Calculated properties

rhombohedral Pb₃Cd₂Se₅ [R3̄m] by LAK → hole eff. mass (directional harmonic avg.) 0.318 m_e
monoclinic aluminium monotelluride (AlTe) [C2/m], at the lattice parameters of GaTe by r2SCAN+D3(BJ) → hole eff. mass (directional harmonic avg.) 0.550 m_e